At the HSE06 on r2SCAN geometries level, an In atom (bonded to 5 O; 2.26 Å from the defect) at an O vacancy (charge +2; the missing O was bonded to 3 In; nearest metals In at 1.7 Å, In at 2.3 Å, In at 2.4 Å, In at 3.1 Å and In at 3.3 Å) in amorphous oxide with a metal composition of In:Ga:Zn = 10:1:1 (remark: such values missed their lab check, which had only other elements; a learned potential made the glass; includes a lasting rearrangement of the glass) shows a C_Q(¹¹⁵In) of 250 MHz. At the r²SCAN level, an In atom (bonded to 6 O; 2.66 Å from the defect) at interstitial H (charge -1; as a hydroxyl; nearest metals Ga at 2.4 Å, In at 2.5 Å, Zn at 2.6 Å, In at 2.7 Å and Zn at 2.7 Å) in a-InGaZnO4 (cooling rate 270 K/ps) (remark: such values missed their lab check, which had only other elements; a learned potential made the glass; it may ionize in a larger cell; metals trap two of the electrons, and in HSE06 such forms are almost never as stable as charge +1; includes a lasting rearrangement of the glass; the sign means little, as η is near 1) shows a C_Q(¹¹⁵In) of -171 MHz and an EFG asymmetry parameter η of 0.94. At the HSE06 on r2SCAN geometries level, an In atom (bonded to 5 O at 2.07 to 2.17 Å) in amorphous oxide with a metal composition of In:Ga:Zn = 4:1:1 (pristine, quenched model 1) (remark: such values missed their lab check, which had only other elements; a learned potential made the glass) shows a C_Q(¹¹⁵In) of 90 MHz. According to r²SCAN, an In atom (neighbours O at 2.09, 2.15, 2.17, 2.24 and 2.39 Å; H at 1.82 Å; nearest metal In at 3.20 Å; 1.82 Å from the defect) at interstitial H (charge -1; as H on metal; nearest metals In at 1.8 Å, In at 1.9 Å, Ga at 2.8 Å, Ga at 3.0 Å and Ga at 3.7 Å) in amorphous In-Ga oxide (In:Ga = 3:1) (remark: such values missed their lab check, which had only other elements; a learned potential made the glass; usually not the lowest form at this charge) has a C_Q(¹¹⁵In) of 86 MHz and an EFG asymmetry parameter η of 0.28. At the HSE06 on r2SCAN geometries level, an In atom (bonded to 4 O and 1 H; to 4 O without the defect; 2.10 Å from the defect) at an O vacancy holding two H (charge 0; as two H on metals; the missing O was bonded to 4 In; nearest metals In at 2.0 Å, In at 2.1 Å, In at 2.9 Å, In at 3.2 Å and In at 3.6 Å) in amorphous In2O3 (remark: such values missed their lab check, which had only other elements; a learned potential made the glass; the structure isn't a minimum in HSE06) shows a C_Q(¹¹⁵In) of -140 MHz. At the r2SCAN with semicore states level, an In atom (bonded to 5 O at 2.03 to 2.34 Å) in amorphous oxide with a metal composition of In:Ga:Zn = 2:2:1 (pristine, quenched model 2) (remark: such values missed their lab check, which had only other elements; a learned potential made the glass) shows a C_Q(¹¹⁵In) of -200 MHz. At the HSE06 on r2SCAN geometries level, an In atom (with a share of the trapped electrons; neighbours O at 2.11, 2.12, 2.14 and 2.31 Å; nearest metal Ga at 2.75 Å; 1.92 Å from the defect) at an O vacancy (charge 0; the missing O was bonded to 3 In and 1 Ga; nearest metals Ga at 1.6 Å, In at 1.9 Å, In at 2.4 Å, In at 2.4 Å and Ga at 3.5 Å) in amorphous oxide with a metal composition of In:Ga:Zn = 2:1:2 (remark: such values missed their lab check, which had only other elements; a learned potential made the glass) shows a C_Q(¹¹⁵In) of -161 MHz and an EFG asymmetry parameter η of 0.73. According to r2SCAN with semicore states, an In atom (bonded to 6 O at 2.10 to 2.34 Å) in amorphous In-Ga-Zn oxide (In:Ga:Zn = 5:1:3) (defect-free, quenched sample 4) (remark: such values missed their lab check, which had only other elements; a learned potential made the glass) has a C_Q(¹¹⁵In) of -165 MHz. At the r²SCAN level, an In atom (bonded to 5 O at 2.07 to 2.27 Å) in amorphous oxide with a metal composition of In:Ga:Zn = 1:1:2 (pristine, quenched model 5) (remark: such values missed their lab check, which had only other elements; a learned potential made the glass) shows a C_Q(¹¹⁵In) of -181 MHz and an EFG asymmetry parameter η of 0.56. At the HSE06 on r2SCAN geometries level, an In atom (bonded to 5 O; 3.12 Å from the defect) at interstitial H (charge +1; as a hydroxyl; nearest metals In at 2.6 Å, In at 2.6 Å, In at 2.7 Å, In at 3.1 Å and In at 3.3 Å) in amorphous In-Ga-Zn oxide (In:Ga:Zn = 3:1:2) (remark: such values missed their lab check, which had only other elements; a learned potential made the glass) shows a C_Q(¹¹⁵In) of -390 MHz. According to r²SCAN, an In atom (bonded to 5 O; 3.94 Å from the defect) at an O vacancy (charge 0; the missing O was bonded to 1 In and 3 Zn; nearest metals Zn at 1.4 Å, Zn at 1.8 Å, Zn at 1.9 Å, In at 2.3 Å and Zn at 3.0 Å) in amorphous In-Zn oxide (In:Zn = 1:1) (remark: such values missed their lab check, which had only other elements; a learned potential made the glass) has a C_Q(¹¹⁵In) of 149 MHz and an EFG asymmetry parameter η of 0.72. According to LAK on r2SCAN geometries, an In atom (bonded to 6 O at 2.13 to 2.33 Å) in amorphous oxide with a metal composition of In:Ga:Zn = 2:1:1 (pristine, quenched model 5) (remark: such values missed their lab check, which had only other elements; a learned potential made the glass) has a C_Q(¹¹⁵In) of -133 MHz.